First-principles data

When V_O+NH near the interface of amorphous HfO2 on amorphous In2O3 (a-HfO2 side of interface 1, d = 5.4 Å) is calculated with TASK (remark: one site in one model; the passivant doesn't stay bonded at the defect; a nearby site is lower; a lower state of another sort isn't counted; includes a wider rearrangement of the stack; the same calculation in HSE06 missed its lab check), the transition level above valence band of amorphous In2O3 (+4/+2) is 0.98 eV and the transition level above valence band of amorphous In2O3 (+2/0) is 0.54 eV.